| Formula | Case | Functional | Result |
|---|---|---|---|
| vacancy-compensated Pr-doped Pca2₁ ZrO₂, Pr on 6.25% of cation sites and vacancies on 1.56% of O sites | zero external stress, random alloy modelled by one Zr₃₀Pr₂O₆₃ SQS | r2SCAN+rVV10 | mean Pr charge state from Bader partitioning, positive for electron loss 2.21 e; mean Zr charge state from Bader partitioning, positive for electron loss 2.68 e; mean O charge state from Bader partitioning, positive for electron loss -1.35 e |
| monoclinic (P21/c) HfO2 with Pr on 12.5% of the cation sites and compensating vacancies on 3.12% of the O sites | stress-free, one quasi-random Hf28Pr4O62 cell | r2SCAN+rVV10 | mean Pr charge state from Bader partitioning, positive for electron loss 2.21 e; mean Hf charge state from Bader partitioning, positive for electron loss 2.71 e; mean O charge state from Bader partitioning, positive for electron loss -1.37 e |